| formula | symmetry | method | remark | result |
|---|---|---|---|---|
| Li2Ba2SbP | P-6m2 | r2SCAN+rVV10 | - | convex hull distance ΔE_hull 27 meV atom⁻¹; E_coh 3.44 eV atom⁻¹; ρ 4.29 g cm⁻³; E_form (SOC) -1.106 eV atom⁻¹ |
| Ga2Cu5Ni | Pbam, orthorhombic | r2SCAN | - | reflectivity at 450 nm 59 %; reflectivity at 550 nm 62 %; reflectivity at 633 nm 61 %; reflectivity at 650 nm 63 % |
| Pd10LaCa | Pmmm, orthorhombic | r2SCAN | - | imaginary part of the interband dielectric function at 0.5 eV 43; imaginary part of the interband dielectric function at 0.75 eV 34; imaginary part of the interband dielectric function at 1 eV 39; imaginary part of the interband dielectric function at 1.25 eV 40; imaginary part of the interband dielectric function at 1.5 eV 27; imaginary part of the interband dielectric function at 2 eV 20 |
| Sr5SiO4Br6 | C2/c, monoclinic | r2SCAN | - | electric field gradient Vzz at Si -1.44 ×10²¹ V/m²; quadrupole asymmetry parameter for silicon 0.02 |
| Zn4Sr | I4/mmm, tetragonal | r2SCAN | - | Sr-4d N(EF) per eV per Sr atom 0.97; Zn-3d N(EF) per eV per Zn atom 0.007 |
| Al2Au12Ag5 | Immm, orthorhombic | r2SCAN | - | ⟨q_Bader⟩(Ag) 0.23 e; ⟨q_Bader⟩(Au) -0.42 e; ⟨q_Bader⟩(Al) 1.97 e |
| Ag2ZnCoF6 | P21/c | r2SCAN+U shifted to the HSE06 gap | - | absorption threshold for vertical transitions at α = 1 μm⁻¹ 3.95 eV; calculated optical absorption onset relative to Eg 0.96 eV; absorption threshold for vertical transitions at α = 10 μm⁻¹ 6.05 eV; direct-transition absorption coefficient α(589 nm) 0.00 per μm; photovoltaic efficiency limit of a 0.5 μm film from direct optical transitions 0.5 % |
| RhLaSr | P3m1, trigonal | r2SCAN+rVV10 | - | shortest La–Rh bond length 2.75 Å; shortest Sr–Rh bond length 3.06 Å |
| Lu2Rh3Cd | P-3m1 | r2SCAN | - | average Bader volume per Lu atom 13.3 Å³; average Bader volume per Rh atom 20.7 Å³; average Bader volume per Cd atom 16.7 Å³ |
| TaCr2LaBa2O8 | P4/mmm, tetragonal | r2SCAN+U | - | convex hull distance ΔE_hull 34 meV atom⁻¹; ρ 7.17 g cm⁻³; E_form (SOC) -3.064 eV atom⁻¹ |
| HfScSe3 | C2/m, monoclinic | r2SCAN | - | resistivity–mean free path product along the worst axis 39.9 ×10⁻¹⁶ Ω m² |
| OsRb3O5 | Cmcm, orthorhombic | r2SCAN | - | ΘCW -13 K |
| MnSc2Si2 | C2/m, monoclinic | r2SCAN | - | electric field gradient Vzz at Mn -2.18 ×10²¹ V/m²; quadrupole asymmetry parameter for manganese 0.61; modulus of the manganese nuclear quadrupole coupling e²Qq/h 17.4 MHz; highest NQR transition frequency for Mn 4.90 MHz |
| Pd2TaTi3 | P4/mmm, tetragonal | r2SCAN | - | average Bader volume per Ti atom 11.0 Å³; average Bader volume per Ta atom 22.6 Å³; average Bader volume per Pd atom 21.1 Å³ |
| SrMgAgSn2 | I-4m2 | r2SCAN | - | shortest Sn–Sn bond length 2.83 Å; shortest Ag–Sn bond length 2.85 Å; shortest Mg–Sn bond length 2.85 Å; shortest Sr–Sn bond length 3.58 Å |
| Ir5Ru4Ni | P4/mmm, tetragonal | r2SCAN | - | imaginary part of the interband dielectric function at 3 eV 21; imaginary part of the interband dielectric function at 5 eV 5.9 |
| LaFeSiN | P4/nmm | r2SCAN | - | magnetic polarization J 0.36 T; spin polarisation at the Fermi level 65 % |
| Ba2BSe4 | P2_1/m, monoclinic | r2SCAN+rVV10 | - | electronic density of states at the Fermi level N(EF) 0.087 per eV per atom |
| TiNiIrGa | F-43m | r2SCAN | - | magnitude of the Ni spin magnetic moment with spin-orbit coupling 0.73 μB |
| Sc2MnNiGa4 | Amm2 | r2SCAN | - | shear elastic modulus 61.8 GPa; elastic modulus 155 GPa; Poisson's coefficient ν 0.25; ρ 6.23 g cm⁻³; hydrostatic bulk modulus 103 GPa; universal anisotropy index A^U 0.56 |
| In2Eu | P6_3/mmc, hexagonal | r2SCAN | metallic, and in good metals electrons carry most of the heat | ratio of bulk to shear moduli (K/G) 1.28; vl 3.47 km/s; transverse acoustic velocity 2.15 km/s; Debye velocity 2.37 km/s; Debye temperature θD 232 K; minimum lattice thermal conductivity κ_min 0.47 W m⁻¹ K⁻¹ |
| MnZnTl2Br6 | I4, tetragonal | r2SCAN+U+rVV10 | - | in-plane (ab) hole effective mass 2.1 m_0; c-axis hole mass mh,c 3.0 m_0 |
| Zn3PdBa2Ge4 | P-4m2, tetragonal | r2SCAN | - | resistivity–mean free path product along the worst axis 47.3 ×10⁻¹⁶ Ω m² |
| needle-like SrHfSe3 | Pnma | r2SCAN+rVV10 | - | number of 5d electrons per hafnium atom in filled states 2.6; number of 4p electrons per selenium atom in filled states 4.9; barycentre of the filled part of the Se 4p band referenced to the valence band edge Ev -2.68 eV |